Computed values

- Cu<sub>2</sub>MgSiTeSe<sub>3</sub> (Cm): DFT-r2SCAN ρ<sub>calc</sub> 4.86 g/cm3, signed distance to the hull of all other phases (positive above) 47 meV atom⁻¹, cohesive energy of the solid 3.56 eV atom⁻¹
- wurtzite-stannite Cu2ZnGeS4 (Pmn21): DFT-r2SCAN ρ<sub>calc</sub> 4.40 g/cm3, signed distance to the hull of all other phases (positive above) 6 meV atom⁻¹, cohesive energy of the solid 3.67 eV atom⁻¹; vs lab value: density 4.37 g/cm³ (orthorhombic)
- TiAlGe (I4<sub>1</sub>/amd): DFT-r2SCAN ρ<sub>calc</sub> 5.19 g/cm3, signed distance to the hull of all other phases (positive above) 46 meV atom⁻¹, cohesive energy of the solid 4.50 eV atom⁻¹, electronic density of states at the Fermi level N(E<sub>F</sub>) 0.39 per eV per atom
- Hf<sub>4</sub>AlC<sub>2</sub> (P6<sub>3</sub>/mmc): r2SCAN+rVV10 ρ<sub>calc</sub> 11.09 g/cm3, signed distance to the hull of all other phases (positive above) 61 meV atom⁻¹, cohesive energy of the solid 7.36 eV atom⁻¹, electronic density of states at the Fermi level N(E<sub>F</sub>) 0.32 per eV per atom
- TaSbO4 (I41/amd): r2SCAN+rVV10 ρ<sub>calc</sub> 6.83 g/cm3, signed distance to the hull of all other phases (positive above) 351 meV atom⁻¹, cohesive energy of the solid 5.87 eV atom⁻¹; vs lab value: TaSbO4 (stibiotantalite, Pna21): density 7.46 g/cm³
- Sr<sub>2</sub>RhC<sub>2</sub> (P-3m1): DFT-r2SCAN ρ<sub>calc</sub> 4.79 g/cm3, signed distance to the hull of all other phases (positive above) -56 meV atom⁻¹, cohesive energy of the solid 5.14 eV atom⁻¹, electronic density of states at the Fermi level N(E<sub>F</sub>) 0.61 per eV per atom
- AlSiCN (Pmn21): DFT-r2SCAN ρ<sub>calc</sub> 3.25 g/cm3, signed distance to the hull of all other phases (positive above) 50 meV atom⁻¹
- In3AlN4 (Cm): DFT-r2SCAN ρ<sub>calc</sub> 6.26 g/cm3, signed distance to the hull of all other phases (positive above) 69 meV atom⁻¹, cohesive energy of the solid 4.16 eV atom⁻¹
- Nb<sub>5</sub>Se<sub>4</sub> (I4/m): r2SCAN+rVV10 ρ<sub>calc</sub> 7.69 g/cm3, signed distance to the hull of all other phases (positive above) 1 meV atom⁻¹, cohesive energy of the solid 5.78 eV atom⁻¹, electronic density of states at the Fermi level N(E<sub>F</sub>) 0.53 per eV per atom
- LaZn<sub>2</sub>PN<sub>4</sub> (I-42m): r2SCAN+rVV10 ρ<sub>calc</sub> 6.26 g/cm3, signed distance to the hull of all other phases (positive above) -67 meV atom⁻¹, cohesive energy of the solid 4.73 eV atom⁻¹
- V2RuN (P63/mmc): DFT-r2SCAN ρ<sub>calc</sub> 8.10 g/cm3, signed distance to the hull of all other phases (positive above) 48 meV atom⁻¹, cohesive energy of the solid 5.91 eV atom⁻¹, electronic density of states at the Fermi level N(E<sub>F</sub>) 0.57 per eV per atom
- Ba<sub>2</sub>BiNbO<sub>6</sub> (R-3): DFT-r2SCAN ρ<sub>calc</sub> 7.08 g/cm3, signed distance to the hull of all other phases (positive above) 22 meV atom⁻¹, cohesive energy of the solid 5.68 eV atom⁻¹
- Sb<sub>3</sub>TeS<sub>2</sub> (P-3m1): r2SCAN+D4 ρ<sub>calc</sub> 5.52 g/cm3, signed distance to the hull of all other phases (positive above) 49 meV atom⁻¹, electronic density of states at the Fermi level N(E<sub>F</sub>) 0.03 per eV per atom
- diaspore-type ScO(OH): DFT-r2SCAN ρ<sub>calc</sub> 3.27 g/cm3, signed distance to the hull of all other phases (positive above) -7 meV atom⁻¹, cohesive energy of the solid 5.83 eV atom⁻¹; vs lab value: ScO(OH) (orthorhombic, Cmcm): density 3020 kg/m³
- AgCuInGaTe<sub>4</sub> (I-4): DFT-r2SCAN ρ<sub>calc</sub> 5.90 g/cm3, signed distance to the hull of all other phases (positive above) 6 meV atom⁻¹, cohesive energy of the solid 2.99 eV atom⁻¹
- MnFeGa (P4/mmm): DFT-r2SCAN ρ<sub>calc</sub> 7.52 g/cm3, signed distance to the hull of all other phases (positive above) 130 meV atom⁻¹, cohesive energy of the solid 3.62 eV atom⁻¹, electronic density of states at the Fermi level N(E<sub>F</sub>) 0.54 per eV per atom
- Li<sub>2</sub>Ti<sub>6</sub>O<sub>13</sub> (C2/m): DFT-r2SCAN ρ<sub>calc</sub> 3.25 g/cm3, signed distance to the hull of all other phases (positive above) 27 meV atom⁻¹, cohesive energy of the solid 6.42 eV atom⁻¹
- Ni<sub>4</sub>Sb<sub>3</sub>Te<sub>5</sub> (R3): r2SCAN+rVV10 ρ<sub>calc</sub> 8.10 g/cm3, signed distance to the hull of all other phases (positive above) 51 meV atom⁻¹, cohesive energy of the solid 3.56 eV atom⁻¹, electronic density of states at the Fermi level N(E<sub>F</sub>) 0.51 per eV per atom
- TbTi2Ga4 (I4/mmm): DFT-r2SCAN ρ<sub>calc</sub> 7.15 g/cm3, signed distance to the hull of all other phases (positive above) 26 meV atom⁻¹, electronic density of states at the Fermi level N(E<sub>F</sub>) 0.51 per eV per atom
- CrB-type YSi: DFT-r2SCAN ρ<sub>calc</sub> 4.47 g/cm3, signed distance to the hull of all other phases (positive above) -77 meV atom⁻¹, cohesive energy of the solid 5.30 eV atom⁻¹, electronic density of states at the Fermi level N(E<sub>F</sub>) 0.47 per eV per atom; vs lab value: density 4.54 g/cm³ (BCr type)
- V<sub>6</sub>Si<sub>5</sub> (Ibam): DFT-r2SCAN ρ<sub>calc</sub> 5.21 g/cm3, signed distance to the hull of all other phases (positive above) 6 meV atom⁻¹, cohesive energy of the solid 5.24 eV atom⁻¹, electronic density of states at the Fermi level N(E<sub>F</sub>) 0.61 per eV per atom; vs lab value: V6Si5 (Ti6Ge5 type, Immm): density 5.09 g/cm³
- La<sub>3</sub>Cu<sub>2</sub> (R-3): DFT-r2SCAN ρ<sub>calc</sub> 6.60 g/cm3, signed distance to the hull of all other phases (positive above) 51 meV atom⁻¹, cohesive energy of the solid 4.00 eV atom⁻¹, electronic density of states at the Fermi level N(E<sub>F</sub>) 1.03 per eV per atom
- La<sub>2</sub>Ni<sub>3</sub>ZnSi<sub>4</sub> (P-4m2): DFT-r2SCAN ρ<sub>calc</sub> 6.34 g/cm3, signed distance to the hull of all other phases (positive above) 4 meV atom⁻¹, cohesive energy of the solid 4.93 eV atom⁻¹, electronic density of states at the Fermi level N(E<sub>F</sub>) 0.39 per eV per atom
- CdC<sub>6</sub>O<sub>2</sub>N<sub>10</sub>H<sub>8</sub> (Fdd2): r2SCAN+rVV10 ρ<sub>calc</sub> 2.12 g/cm3, signed distance to the hull of all other phases (positive above) 204 meV atom⁻¹, cohesive energy of the solid 4.60 eV atom⁻¹
- Hf<sub>2</sub>MoPd (P4/mmm): DFT-r2SCAN ρ<sub>calc</sub> 12.86 g/cm3, signed distance to the hull of all other phases (positive above) -28 meV atom⁻¹, cohesive energy of the solid 6.07 eV atom⁻¹, electronic density of states at the Fermi level N(E<sub>F</sub>) 0.61 per eV per atom
- In<sub>2</sub>(CN<sub>2</sub>)<sub>3</sub> (R-3c): DFT-r2SCAN ρ<sub>calc</sub> 3.75 g/cm3, signed distance to the hull of all other phases (positive above) -2 meV atom⁻¹, cohesive energy of the solid 5.17 eV atom⁻¹
- Nb<sub>5</sub>Si<sub>3</sub> (I4/mcm): DFT-r2SCAN ρ<sub>calc</sub> 7.07 g/cm3, signed distance to the hull of all other phases (positive above) -61 meV atom⁻¹, cohesive energy of the solid 6.51 eV atom⁻¹, electronic density of states at the Fermi level N(E<sub>F</sub>) 0.37 per eV per atom; vs lab value: density 7.16 g/cm³
- Cu2Mg(PO4)2 (P21/c): r2SCAN+U ρ<sub>calc</sub> 3.63 g/cm3, signed distance to the hull of all other phases (positive above) -4 meV atom⁻¹
- Ta<sub>7</sub>Mo<sub>5</sub> (P4/mmm): DFT-r2SCAN ρ<sub>calc</sub> 14.34 g/cm3, signed distance to the hull of all other phases (positive above) 4 meV atom⁻¹, cohesive energy of the solid 7.16 eV atom⁻¹, electronic density of states at the Fermi level N(E<sub>F</sub>) 0.85 per eV per atom
- Gd5C2Cl9 (P21/c): DFT-r2SCAN ρ<sub>calc</sub> 4.40 g/cm3, signed distance to the hull of all other phases (positive above) 1 meV atom⁻¹, cohesive energy of the solid 5.09 eV atom⁻¹
- Tb2Rh3Sn5 (Cmc21): DFT-r2SCAN ρ<sub>calc</sub> 9.64 g/cm3, signed distance to the hull of all other phases (positive above) -17 meV atom⁻¹, electronic density of states at the Fermi level N(E<sub>F</sub>) 0.40 per eV per atom
- Ce<sub>4</sub>Ge<sub>5</sub>Si<sub>2</sub> (Cm): DFT-r2SCAN ρ<sub>calc</sub> 6.43 g/cm3, signed distance to the hull of all other phases (positive above) 20 meV atom⁻¹, cohesive energy of the solid 4.79 eV atom⁻¹, electronic density of states at the Fermi level N(E<sub>F</sub>) 0.66 per eV per atom